{"formula": "AlTiN2", "sg": "No. 141", "case": "vacancy-assisted antimony migration, ordered-alloy cell, substitutional defect at N as a complex with a N monovacancy", "xc": "r2SCAN", "remark": "not checked against measurements; activation energies built on it missed their lab check", "barrier to migration parallel to the (001) plane [eV]": 3.73, "upper bound on the migration barrier for three-dimensional diffusion [eV]": 3.90, "maximum saddle-point energy of the dopant-moving jumps, with the lowest dopant–vacancy pair as zero [eV]": 2.73}
{"formula": "Ti2N (dititanium nitride)", "sg": "No. 136", "case": "vacancy-assisted yttrium migration, substituting for Ti, as a complex with a vacant Ti site", "xc": "r2SCAN", "remark": "not checked against measurements; activation energies built on it missed their lab check", "diffusion barrier along [001] [eV]": 2.47, "upper bound on the migration barrier for three-dimensional diffusion [eV]": 2.60, "maximum saddle-point energy of the dopant-moving jumps, with the lowest dopant–vacancy pair as zero [eV]": 1.05}
{"formula": "diffusion of the pair of substitutional Ta and a vacancy on Si sites along the (211) twin boundary in C11b MoSi2", "xc": "r2SCAN", "remark": "not checked against measurements", "migration energy barrier in the [1-20] direction [eV]": 3.58, "migration energy barrier in the [21-5] direction [eV]": 3.96, "lowest-direction migration energy relative to bulk [eV]": 2.36}
{"formula": "VN (vanadium nitride)", "sg": "No. 187", "case": "vacancy-assisted platinum migration, substituting for N, as a complex with a vacant N site", "xc": "r2SCAN", "remark": "not checked against measurements; an upper bound; activation energies built on it missed their lab check", "migration barrier in all three dimensions [eV]": 3.87, "maximum saddle-point energy of the dopant-moving jumps, with the lowest dopant–vacancy pair as zero [eV]": 1.34}